DFT results

We ran r²SCAN+rVV10 on H2O adsorbed on a full inhibitor layer of 2,2,6,6-tetramethyl-3,5-heptanedione (enol) (bound by Hthd → C11H19O2* + ½ H2; 1.3 per nm²) on bare W(110) (1.48 nm² cell) and found that its change in the cell's dipole moment on adsorption (positive if its positive end points outward) is 0.11 e Å, its change in work function on adsorption is -0.14 eV, its zero-point correction to the adsorption energy is 0.07 eV and its harmonic entropy of adsorption (250 °C, 1 bar) is -137 J/(mol K).
When TiCl4 adsorbed on methyl-terminated amorphous SiO2 with residual OH (2.8 Si-CH3 and 1.4 OH per nm²), a model of SiOCH (1.45 nm² cell) is calculated with r²SCAN+rVV10 (remark: one patch of a glass that a learned potential made; the slab may have a lower form), the change in the cell's dipole moment on adsorption (positive if its positive end points outward) is -0.32 e Å, the zero-point correction to the adsorption energy is 0.03 eV and the harmonic entropy of adsorption (250 °C, 1 bar) is -168 J/(mol K).
When bis(ethylbenzene)molybdenum adsorbed on amorphous Ta2O5 with 4.7 OH per nm² (1.27 nm² cell) is calculated with r²SCAN+rVV10 (remark: crowded by its periodic images; one patch of a glass that a learned potential made; the slab has a lower form), the change in the cell's dipole moment on adsorption (positive if its positive end points outward) is 0.15 e Å, the zero-point correction to the adsorption energy is 0.06 eV and the harmonic entropy of adsorption (250 °C, 1 bar) is -202 J/(mol K).
We ran r²SCAN+rVV10 on NH3 adsorbed on a full inhibitor layer of aniline (bound by aniline → C6H6N* + ½ H2; 1.9 per nm²) on clean (0001) surface of ruthenium (1.57 nm² cell) and found that its change in the cell's dipole moment on adsorption (positive if its positive end points outward) is 0.21 e Å, its change in work function on adsorption is -0.24 eV, its zero-point correction to the adsorption energy is 0.13 eV and its harmonic entropy of adsorption (250 °C, 1 bar) is -162 J/(mol K).
When MoO2Br2 adsorbed on O-terminated TiN(111) with 1 ML O on the sites of the next N layer and H on 1/3 of the O atoms (0.93 nm² cell) is calculated with r²SCAN+rVV10 (remark: crowded by its periodic images; the adsorbed molecule is an ion), the change in the cell's dipole moment on adsorption (positive if its positive end points outward) is -0.94 e Å, the change in work function on adsorption is 1.84 eV, the zero-point correction to the adsorption energy is -0.05 eV and the harmonic entropy of adsorption (250 °C, 1 bar) is -184 J/(mol K).
When GeH4 adsorbed on Si(100) (2×1) reconstructed surface with every dimer atom capped by one Cl (1.18 nm² cell) is calculated with r²SCAN+rVV10, the change in the cell's dipole moment on adsorption (positive if its positive end points outward) is 0.00 e Å, the zero-point correction to the adsorption energy is 0.02 eV and the harmonic entropy of adsorption (250 °C, 1 bar) is -96 J/(mol K).
When pinacolborane adsorbed on amorphous Si3N4 with 4.3×10¹⁴ cm⁻² NH2 and 4.3×10¹⁴ cm⁻² NH (1.16 nm² cell) is calculated with r²SCAN+rVV10 (remark: one patch of a glass that a learned potential made; the slab has a lower form), the change in the cell's dipole moment on adsorption (positive if its positive end points outward) is -0.23 e Å, the zero-point correction to the adsorption energy is 0.07 eV and the harmonic entropy of adsorption (250 °C, 1 bar) is -196 J/(mol K).
We ran r²SCAN+rVV10 on H2O adsorbed on a full inhibitor layer of (dimethylamino)trimethylsilane (bound by SiMe3(NMe2) + H* → SiC3H9* + C2H7N; 2.7 per nm²) on amorphous Al2O3 film surface with an areal OH density of 7.2/nm² (1.11 nm² cell) (remark: one patch of a glass that a learned potential made; the slab has a lower form) and found that its change in the cell's dipole moment on adsorption (positive if its positive end points outward) is 0.25 e Å, its zero-point correction to the adsorption energy is 0.12 eV and its harmonic entropy of adsorption (250 °C, 1 bar) is -156 J/(mol K).